DFT results

Pt2PdBa2B2 in C2/m, monoclinic; r2SCAN; calculated density: 10.07 g/cm^3; decomposition energy ΔEd (compound minus competing phases): 94 meV per atom; cohesion energy: 5.17 eV per atom; DOS(EF): 0.40 per eV per atom
TlCuF5 in C2/c; r2SCAN+rVV10; total magnetic moment per atom: 0.00 μ_B/atom
V2MnO5 in P-1, triclinic; r2SCAN+U; calculated density: 4.03 g/cm^3; decomposition energy ΔEd (compound minus competing phases): 37 meV per atom
Cr2ZnSe2S2 in F-43m, cubic; r2SCAN; maximum local magnetic moment: 2.77 μ_B; μ0M: 0.00 T; E(lowest non-FM order) − E(FM): -14 meV per magnetic atom